DFT results

Calculations on R8 Sn with RPBE+D3 yield a density of states within about 0.2 eV of the Fermi energy of 0.193 states/eV per atom.

Calculations on the (110) surface of TaVC2 (P4/mmm) (4.3 Å film) with WC yield a density of states within about 0.2 eV of the Fermi energy of 0.470 states/eV per atom.

Calculations on CrSi2-type HfSn2(0001) surface (12.6 Å slab) with GGA-PBEsol yield a density of states within about 0.2 eV of the Fermi energy of 0.566 states/eV per atom.

With r2SCAN+SOC, we obtain for the (100) surface of Pt4GeSi (C2/m) (10.0 Å film) a density of states within about 0.2 eV of the Fermi energy of 0.273 states/eV per atom.

With r2SCAN+D3(BJ), we obtain for a freestanding sheet of monoclinic MoTe2 (1-layer slab) a density of states within about 0.2 eV of the Fermi energy of 0.174 states/eV per atom.

With GGA-PBEsol, we obtain for hexagonal molybdenum phosphide MoP(10-10) surface (No. 194) (11.1 Å slab) a density of states within about 0.2 eV of the Fermi energy of 0.521 states/eV per atom.

With r²SCAN, we obtain for L12 LiAl3(311) surface (12.1 Å slab) a density of states within about 0.2 eV of the Fermi energy of 0.334 states/eV per atom.

With r²SCAN, we obtain for hexagonal intermetallic ThCu2 (No. 191) a density of states within about 0.2 eV of the Fermi energy of 0.663 states/eV per atom and a ⟨vF⟩ of 4.297 10⁵ m/s.

Calculations on CSi3 (P3m1) with GGA-PBE yield a density of states within about 0.2 eV of the Fermi energy of 0.216 states/eV per atom and a ⟨vF⟩ of 4.922 10⁵ m/s.

Calculations on a (001) film of Rh2Al9 (about 9 Å thick) with GGA-PBEsol yield a density of states within about 0.2 eV of the Fermi energy of 0.392 states/eV per atom.

With GGA-PBE, we obtain for CoSbO4 (I-4m2) a density of states within about 0.2 eV of the Fermi energy of 0.368 states/eV per atom and a spin polarisation near the Fermi level of -52.13 %.

With GGA-PBE, we obtain for hexagonal intermetallic Pt2Sn3(0001) surface (No. 194) (13.0 Å slab) a density of states within about 0.2 eV of the Fermi energy of 0.431 states/eV per atom.

Calculations on a freestanding sheet of trigonal HfSTe (No. 156) (layer count 3) with PBE+D3(BJ) yield a density of states within about 0.2 eV of the Fermi energy of 0.223 states/eV per atom.

Calculations on NiAs-type SnCu(11-20) surface (6.2 Å slab) with GGA-PBEsol yield a density of states within about 0.2 eV of the Fermi energy of 0.537 states/eV per atom.

Calculations on cubic europium sulfide EuS (No. 225) with DFT-LDA (remark: doubtful) yield a density of states within about 0.2 eV of the Fermi energy of 0.836 states/eV per atom and a spin polarisation near the Fermi level of 80.94 %.

Calculations on LaSbTe (P4/nmm) with GGA-PBEsol (remark: doubtful) yield a density of states within about 0.2 eV of the Fermi energy of 0.174 states/eV per atom.